DFT results

trigonal Bi₂ThLi₂ (P3̄m1), at a pressure of 1 GPa; r²SCAN+rVV10; conduction-band effective mass: 0.40 m₀
monoclinic AgSeO₃ (P2₁/m); r2SCAN; bulk modulus: 80 GPa
hexagonal Fe₆BP₂ (P6̄2m), ferromagnetic order; r²SCAN-L; net magnetic moment μ: 1.28 μB/atom
hexagonal AlCu₃ (P6₃/mmc), (101̄0)-plane biaxial strain: -2.25%, cell clamped out of plane; r2SCAN; density of states within about 0.2 eV of the Fermi energy: 0.288 states/eV per atom; elastic strain energy: 14.47 meV/atom; direction-averaged in-plane stress σip (positive for tension): -8.749 GPa
cubic Cu₃SrGe₄O₁₂ (Im3̄), (001)-plane biaxial strain: +2%, cell clamped out of plane; HSE06; net magnetic moment μ: 0.15 μB/atom
trigonal ordered MoS₀.₅SeTe₀.₅ (P3m1); GW (G0W0@HSE06); calculated minimum vertical band gap: 1.171 eV
WSi (P213), +1.5% uniaxial strain along [111]; HSE06; density of states within about 0.2 eV of the Fermi energy: 0.395 states/eV per atom
monoclinic P₄S₉ (P2₁/c); r²SCAN+D4; conduction-band effective mass: 1.59 m₀
monoclinic Ag₂SrSe₂ (C2/c), with the lattice vectors of SrAg₂Te₂; B1WC; calculated minimum vertical band gap: 1.214 eV
orthorhombic NiV₅Nb₆ (Immm); HISS; calculated band-gap energy: 0.00 eV
Hf4NiP (P4/mcc); BEEF-vdW; volume: 18.0 A^3/atom
monoclinic Ge₃As₂Sb (C2/m), +1.5% (001) biaxial strain; rev-vdW-DF2; calculated band-gap energy: 0.00 eV